Q: What does r2SCAN+rVV10 give for L12 AuPd3?
A: The density of states within about 0.2 eV of the Fermi level is 1.226 states/eV per atom and the mean Fermi velocity is 3.006 10⁵ m/s.

Task: estimate the SCAN result for trigonal CoCuIn3 (P3m1) (+3% biaxial strain in (11-20), no Poisson relaxation).
Answer: density of states within about 0.2 eV of the Fermi level 0.363 states/eV per atom

Q: What does MS2 give for cubic Hf3Sn (Pm-3n) (cell parameters taken from Nb3Sn)?
A: The density of states within about 0.2 eV of the Fermi level is 1.053 states/eV per atom.

Q: What does DFT-HSE06 give for Ta2MoSe4Te2 (P3m1) (-3.6% uniaxial strain along [11-20])?
A: The density of states within about 0.2 eV of the Fermi level is 0.497 states/eV per atom.

Q: What does DFT (LDA) give for Heusler FeCo2Ge (Fm-3m) (+2.4% uniaxial strain along [110], other dimensions held)?
A: The density of states within about 0.2 eV of the Fermi level is 1.445 states/eV per atom, the mean Fermi velocity is 1.851 10⁵ m/s, the spin polarisation near the Fermi level is -70.51 %, the largest spin moment on one atom is 2.588 μB, the energy relative to the unstrained cell is 6.092 meV/atom and the uniaxial stress, positive in tension is 7.747 GPa.

Task: estimate the DFT-PBEsol result for trigonal BIn3P3Sb (P3m1) (cell parameters taken from Ga3BP3Sb).
Answer: density of states within about 0.2 eV of the Fermi level 0.201 states/eV per atom

Q: What does DFT-r2SCAN give for tetragonal Al4Si (I4/m)?
A: The density of states within about 0.2 eV of the Fermi level is 0.372 states/eV per atom, the Drude plasma energy (mean over directions) is 11.39 eV, the Drude plasma energy (in the basal plane) is 11.26 eV, the Drude plasma energy (along c) is 11.63 eV, the resistivity times mean free path, ρλ (mean over directions) is 5.530 10⁻¹⁶ Ω m² and the resistivity times mean free path, ρλ (in the basal plane) is 5.660 10⁻¹⁶ Ω m².

Q: What does DFT-r2SCAN give for hexagonal B6V2W (P6/mmm)?
A: The density of states within about 0.2 eV of the Fermi level is 0.395 states/eV per atom.

Q: What does DFT-r2SCAN give for Ru2TaNbN4 (P3m1) (on the lattice of Ti2TaNbN4)?
A: The density of states within about 0.2 eV of the Fermi level is 0.479 states/eV per atom.

Q: What does HSE12s give for Pt2Mo-type Ni2V (Immm) (under uniaxial strain of +3% in the [001] direction)?
A: The density of states within about 0.2 eV of the Fermi level is 0.620 states/eV per atom, the mean Fermi velocity is 4.889 10⁵ m/s, the energy relative to the unstrained cell is 6.548 meV/atom and the uniaxial stress, positive in tension is 6.182 GPa.

Q: What does DFT-r2SCAN give for tetragonal Ge2SnTe2Ti (P4mm)?
A: The density of states within about 0.2 eV of the Fermi level is 0.425 states/eV per atom.

Task: estimate the DFT-r2SCAN result for NiGe (P63/mmc) (on the lattice of NiSn).
Answer: density of states within about 0.2 eV of the Fermi level 0.577 states/eV per atom, mean Fermi velocity 6.365 10⁵ m/s and largest spin moment on one atom 0.000 μB

Task: estimate the PBEsol+SOC result for Ir5Ni (P4/mmm).
Answer: density of states within about 0.2 eV of the Fermi level 1.066 states/eV per atom

Q: What does DFT-r2SCAN give for tetragonal PtTa2V (P4/mmm)?
A: The density of states within about 0.2 eV of the Fermi level is 0.874 states/eV per atom, the mean Fermi velocity is 3.721 10⁵ m/s, the Drude plasma energy (mean over directions) is 4.980 eV, the Drude plasma energy (in the basal plane) is 5.185 eV, the Drude plasma energy (along c) is 4.541 eV and the resistivity times mean free path, ρλ (mean over directions) is 8.949 10⁻¹⁶ Ω m².

Q: What does r2SCAN+rVV10 give for orthorhombic HfPt3Sn3Zr2 (Amm2) (cell parameters taken from HfZr2Pt3Zn3)?
A: The density of states within about 0.2 eV of the Fermi level is 0.662 states/eV per atom.

Task: estimate the DFT (LDA) result for hexagonal AlAuNb (P-6m2) (cell parameters taken from HfAuAl).
Answer: density of states within about 0.2 eV of the Fermi level 0.596 states/eV per atom and mean Fermi velocity 2.637 10⁵ m/s

Q: What does r2SCAN+SOC give for tetragonal Au2HfTi (P4mm) (pressure: 10 GPa)?
A: The density of states within about 0.2 eV of the Fermi level is 0.468 states/eV per atom and the mean Fermi velocity is 4.590 10⁵ m/s.

Task: estimate the DFT-HSE06 result for tetragonal AsHfP (P4/nmm).
Answer: density of states within about 0.2 eV of the Fermi level 0.295 states/eV per atom

Task: estimate the PBEsol+SOC result for ScLa2Ga3 (P4/mmm).
Answer: density of states within about 0.2 eV of the Fermi level 0.600 states/eV per atom

Q: What does OFR2 give for trigonal HfS3TeZr (P3m1) (+1.5% isotropic strain within the (0001) plane)?
A: The density of states within about 0.2 eV of the Fermi level is 0.193 states/eV per atom.

Task: estimate the DFT-PBEsol result for VWMoRu (F-43m).
Answer: density of states within about 0.2 eV of the Fermi level 0.958 states/eV per atom, mean Fermi velocity 3.360 10⁵ m/s, shear modulus (Hill average) 120.7 GPa, Young's modulus (Hill average) 317.7 GPa, elastic constant C11 455.5 GPa and elastic constant C12 203.1 GPa

Q: What does WC give for cubic dicobalt silicide (Fm-3m) (-1% isotropic strain within the (001) plane)?
A: The density of states within about 0.2 eV of the Fermi level is 1.505 states/eV per atom, the mean Fermi velocity is 2.923 10⁵ m/s, the spin polarisation near the Fermi level is -22.01 % and the largest spin moment on one atom is 0.155 μB.

Task: estimate the BLYP+U result for monoclinic O6RuSr2Zn (C2/m).
Answer: density of states within about 0.2 eV of the Fermi level 0.430 states/eV per atom, spin polarisation near the Fermi level 93.76 % and largest spin moment on one atom 1.250 μB

Task: estimate the DFT-HSE06 result for rock-salt zirconium nitride (+2.25% shear deformation between [001] and [110]).
Answer: density of states within about 0.2 eV of the Fermi level 0.277 states/eV per atom, mean Fermi velocity 11.83 10⁵ m/s, energy relative to the unstrained cell 1.749 meV/atom and shear stress 2.519 GPa

Q: What does DFT-HSE06 give for tetragonal BaLiSr (I4mm)?
A: The density of states within about 0.2 eV of the Fermi level is 1.086 states/eV per atom.

Task: estimate the optB88-vdW result for Ti2WCu6 (P6/mmm).
Answer: density of states within about 0.2 eV of the Fermi level 0.400 states/eV per atom

Task: estimate the OFR2 result for tetragonal SiTaTi (I4/mmm).
Answer: density of states within about 0.2 eV of the Fermi level 0.579 states/eV per atom

Q: What does WC give for rutile WO2 (P42/mnm) (+0.5% biaxial strain in the (100) plane)?
A: The density of states within about 0.2 eV of the Fermi level is 0.257 states/eV per atom, the energy relative to the unstrained cell is 0.632 meV/atom and the mean in-plane stress, positive in tension is 1.789 GPa.

Task: estimate the DFT-PBEsol result for tetragonal MoNbTiZn (P4mm).
Answer: density of states within about 0.2 eV of the Fermi level 0.846 states/eV per atom, mean Fermi velocity 2.878 10⁵ m/s, shear modulus (Hill average) 51.23 GPa, Young's modulus (Hill average) 139.4 GPa, elastic constant C11 254.7 GPa and elastic constant C12 152.7 GPa

Task: estimate the DFT-PBEsol result for rhombohedral SiV5 (R-3m) (remark: doubtful: the cells may differ in a second way, such as a distortion that only some of them made, so their differences needn't come from the stated change).
Answer: density of states within about 0.2 eV of the Fermi level 0.917 states/eV per atom

Q: What does WC give for cubic CoIrMgZr (F-43m) (+1.5% isotropic strain within the (110) plane)?
A: The density of states within about 0.2 eV of the Fermi level is 0.369 states/eV per atom and the mean Fermi velocity is 3.244 10⁵ m/s.

Q: What does DFT (LDA) give for cubic Nb2TaTi (Fm-3m) (cell parameters taken from TiTaMo2)?
A: The density of states within about 0.2 eV of the Fermi level is 1.596 states/eV per atom and the mean Fermi velocity is 4.647 10⁵ m/s.